compound & space group & system & observed & theory & remark & result \\
\hline
GaTaTe₄ & P2/m & - & - & DFT-LDA & - & electronic DOS in a window of about ±0.2 eV centered on the Fermi energy 0.518 states/eV per atom \\
Cd₃SeTe₂ & P3m1 & - & - & GGA-PBE & - & calculated largest Eg near the Fermi energy 0.341 eV; calculated ε(lowest unoccupied) − ε(highest occupied) 0.341 eV \\
Sc5GaN6 & C2/m & - & - & PET-MAD-S 1.6+D3(BJ) (machine-learned potential) & - & compression modulus 210 GPa \\
In2Al2GaAs5 & C2 & - & - & vdW-DF & - & cell volume per atom 27.3 A^3/atom \\
Sb2Se3 & Pnma & sheet, 1 layer & bulk Sb2Se3 (orthorhombic, Pnma): smallest direct gap 1.17 eV (298 K) & HSE06@PBE & - & calculated lowest direct band-gap energy E_dir 1.385 eV \\
ScAl₃O₆ & R3 & neutral O vacancy (site 1 of 2), 40-atom supercell, elemental reference states & - & DFT-LDA & doubtful: it includes the strain energy of another functional's geometry & defect formation enthalpy ΔHf 7.44 eV \\
cubic Ti₃Sb & - & P incorporated on the Sb sublattice, 12.5% P doping & - & GGA-PBE & - & electronic DOS in a window of about ±0.4 eV centered on the Fermi energy 1.433 states/eV per atom \\
GeSi₅N₈ & I4̄ & neutral Si vacancy (site 2 of 2), 28-atom supercell, elemental reference states & - & GGA-PBE & - & defect formation enthalpy ΔHf 10.12 eV \\
Hf₂ZrTiO₈ & P4̄2m & - & - & HSE & - & calculated electronic band gap 5.14 eV \\
MgCdZn₂O₄ & Amm2 & - & - & PBE+D3(BJ) & - & cell volume per atom 13.6 A^3/atom \\
BiSbSeTe₂ & C2/m & - & - & PET-OMat-S+D3(BJ) (machine-learned potential) & - & frequency of the lowest Γ-point optical mode (negative values denote imaginary frequencies) 41.88 cm^-1 \\
TaNb₃O₈ & Cmmm & - & - & GGA-PBEsol & - & electronic DOS in a window of about ±0.4 eV centered on the Fermi energy 0.466 states/eV per atom \\